Computed values

monoclinic Sn4Ca2Sr (space group C2/c)
functional: r²SCAN
Sr 4d projected DOS at the Fermi level (states/eV per Sr atom): 0.21
Ca 3d projected DOS at the Fermi level (states/eV per Ca atom): 0.13
Sn 5s projected DOS at the Fermi level (states/eV per Sn atom): 0.023
Sn 5p projected DOS at the Fermi level (states/eV per Sn atom): 0.17

orthorhombic Rh2NiCr (space group Pmmm)
functional: r²SCAN
Cr 3d projected DOS at the Fermi level (states/eV per Cr atom): 0.86
Ni 3d projected DOS at the Fermi level (states/eV per Ni atom): 1.36
Rh 4d projected DOS at the Fermi level (states/eV per Rh atom): 0.95

tetragonal MoSnO4 (space group I4_1md)
functional: r²SCAN
Sn 5s projected DOS at the Fermi level (states/eV per Sn atom): 0.006
Sn 5p projected DOS at the Fermi level (states/eV per Sn atom): 0.008
Mo 4d projected DOS at the Fermi level (states/eV per Mo atom): 0.48
O 2p projected DOS at the Fermi level (states/eV per O atom): 0.053

tetragonal InMg2Sc (space group P4/mmm)
functional: r²SCAN
Sc 3d projected DOS at the Fermi level (states/eV per Sc atom): 1.08
In 5s projected DOS at the Fermi level (states/eV per In atom): 0.011
In 5p projected DOS at the Fermi level (states/eV per In atom): 0.57

orthorhombic Sn3Ta13 (space group Amm2)
functional: r²SCAN
Ta 5d projected DOS at the Fermi level (states/eV per Ta atom): 0.73
Sn 5s projected DOS at the Fermi level (states/eV per Sn atom): 0.043
Sn 5p projected DOS at the Fermi level (states/eV per Sn atom): 0.16

orthorhombic PtKGe2 (space group Cmcm)
functional: r²SCAN
Pt 5d projected DOS at the Fermi level (states/eV per Pt atom): 0.26
Ge 4s projected DOS at the Fermi level (states/eV per Ge atom): 0.051
Ge 4p projected DOS at the Fermi level (states/eV per Ge atom): 0.45

monoclinic Zn6Ir3Mg2 (space group C2/m)
functional: r²SCAN
Ir 5d projected DOS at the Fermi level (states/eV per Ir atom): 0.61
Zn 3d projected DOS at the Fermi level (states/eV per Zn atom): 0.011

tetragonal Cd2PdRhLi4 (space group P-4m2)
functional: r²SCAN
Rh 4d projected DOS at the Fermi level (states/eV per Rh atom): 0.49
Pd 4d projected DOS at the Fermi level (states/eV per Pd atom): 0.14
Cd 4d projected DOS at the Fermi level (states/eV per Cd atom): 0.011